DFT results

According to LAK on r2SCAN geometries, Si3Ge (space group P-4m2) in which In replaces 0.694% of the Si atoms (2.5×10²⁰ cm⁻³) (ordered alloy, periodic array of neutral dopants, site beside 2 Si and 2 Ge, at the undoped r2SCAN lattice, site symmetry mm2, no spin-orbit coupling) (remark: not checked against measurements) has a calculated host bandgap before doping of 0.929 eV.